Simulation summary

Within r²SCAN+rVV10, SnRb2Br3Cl (Immm) is found to have a hole eff. mass (b direction) of 0.095 m0 and a mh* (∥ a) of 0.15 m0.

chalcopyrite CdGeAs2 was studied in r²SCAN+rVV10, where its valence-band hole effective mass within the ab plane equals 0.35 m0 and its hole effective mass along c equals 0.089 m0. As measured, it has a hole mass of 0.3 m_e (chalcopyrite, 300 K).

SnH3SBr3 (Pmc2_1) was studied in r²SCAN+rVV10, where its mh* (∥ a) equals 0.10 m0, its hole effective mass along c equals 0.21 m0 and its hole eff. mass (b direction) equals 0.26 m0.

Within r²SCAN+rVV10, C14H16O5 (P-1) is found to have a hole effective mass at 6° from the a axis of 14 m0 and a hole effective mass at 6° from the normal to the ab plane of 26 m0.

Within r²SCAN+rVV10, SbOF3 (P21/c) is found to have a hole eff. mass (b direction) of 12 m0 and a valence-band hole effective mass at an angle of 11° to the reciprocal axis a* of 40 m0.

Cs2SiP2 (Ibam) was studied in r²SCAN+rVV10, where its hole effective mass along c equals 0.45 m0, its hole eff. mass (b direction) equals 1.4 m0 and its mh* (∥ a) equals 1.9 m0.

BeLi2Br4 (I-42m) was studied in r²SCAN+rVV10, where its valence-band hole effective mass within the ab plane equals 1.9 m0 and its hole effective mass along c equals 1.1 m0.

Within r²SCAN+rVV10, CmI2Cl (C2/m) is found to have a m*h (∥ [101]) of 0.67 m0, a hole eff. mass (b direction) of 2.6 m0 and a m*h (3° off [10−1]) of 3.3 m0.

C7H3Cl2NO (P-1) was studied in r²SCAN+rVV10, where its hole effective mass at 4° from the a axis equals 3.8 m0 and its effective mass of holes at 9° to the ac-plane normal equals 11 m0.

Within r²SCAN+rVV10, WCs6P4 (P6_3mc) is found to have a valence-band hole effective mass within the ab plane of 1.8 m0 and a hole effective mass along c of 1.3 m0.

Sr2CoRuO6 (C2/m) was studied in r²SCAN+U, where its mh* (∥ a) equals 1.5 m0, its hole eff. mass (b direction) equals 1.5 m0 and its effective mass of holes along c* equals 39 m0.

Within DFT (r2SCAN), Cu7KS4 (P1) is found to have a hole effective mass at 15° from the a axis of 0.73 m0, a m*h (18° off [11−1]) of 0.94 m0 and a m*h (18° off [1−1−1]) of 5.2 m0.